- cubic Li3OCl in Pm-3m, neutral V_Cl center, 40-atom cell: LDA (VWN) net spin moment of the cell 1 μB, largest spin moment on one atom 0.012 μB
- orthorhombic Al6P2AsSb3 in Pmm2, Ru_Al center (site 5 of 6), 1 in 24: r2SCAN largest spin moment on one atom 0.612 μB
- BAs, neutral V_As center in a sheet, 32-atom cell: RPBE+D3 ionization potential 5.0 eV
- Cs2O in R-3m, (11-20) surface, 4.3 Å film: LDA surface energy 0.3 J/m²
- B3 AlSb, neutral Al_Sb center, 32-atom cell: PBE (remark: doubtful) net spin moment of the cell 0.250 μB, largest spin moment on one atom 0.012 μB
- Ga2Al3Sb4As in R3m, (11-20) surface, 6.5 Å film: PBEsol+D3(BJ) electron affinity 4.7 eV
- tetragonal SnSi2 (100) surface in I-4m2, 4.1 Å film, hydrogen-capped: r2SCAN distance between the film's outermost nuclei other than H 2.326 Å, shortest distance between two atoms other than H 2.337 Å
- monoclinic In2AlPAs2 (010) surface in Cm, 6.3 Å film: PBE0@PBE calculated band gap 1.9 eV
- trigonal HfTiSO in P3m1, neutral V_S center, 36-atom cell: PBEsol mean outward shift of the defect site's first shell of neighbours -0.038 Å, largest shift of a host atom 0.072 Å
- monoclinic PtNiSi2 in Pm: SCAN (remark: doubtful: it includes the strain energy of another functional's geometry) formation energy -0.7 eV per atom
- rhombohedral CdMg4SeTe4 in R-3m, Bi_Te center (next to 3 Cd and 3 Mg), 1 in 12: r2SCAN density of states within about 0.4 eV of the Fermi level 0.155 states/eV per atom
- monoclinic Ta2W2GeSi7 in Cm: PBE (remark: doubtful: it includes the strain energy of another functional's geometry) formation energy -0.3 eV per atom